Calculated properties

| formula | system | method | remark | result |
|---|---|---|---|---|
| two-step (AB) thermal ALD of Mo on single-crystal Mo(110), A = Mo(CH2CHCHCH2)3, B = HCOOH | doses: 10 Pa for 2 s then 100 Pa for 10 s, with 5 s purges | a mean-field microkinetic model on r²SCAN+rVV10//rev-vdW-DF2 (worse than guessing on published processes) | this model missed its lab check; the precursor already loosens a ligand as it lands; the model has no sink for the precursor's carbon, so any that stays limits growth; saturation is unsure, as dense layers rebuild the surface; self-limited growth | net GPC (Mo, 400 °C) 1.2 atoms/nm² |
| thermal ALD of MoSi2 on Si-terminated hexagonal MoSi2(10-11) from MoF6, then SiH3N(CH3)2 | doses: 10 Pa for 2 s then 100 Pa for 10 s, with 5 s purges | a mean-field microkinetic model on r²SCAN+rVV10//rev-vdW-DF2 (worse than guessing on published processes) | this model missed its lab check; saturation is unsure, as dense layers rebuild the surface; no growth of MoSi2; that may be false, as this functional puts deposition too far uphill | net GPC (Mo, 100 °C) 0.00 atoms/nm²; net GPC (Si, 100 °C) 0.00 atoms/nm² |